DFT results

According to SOGGA, CdBa2B2O6 (R-3m) has an effective mass of electrons of 0.42 m₀. According to r2SCAN, Sn2CdNa6 (C2/m) has a shortest center-to-vertex distance in the Na coordination polyhedron of 3.162 Å and a first-shell Na bond distance (max.) of 4.077 Å.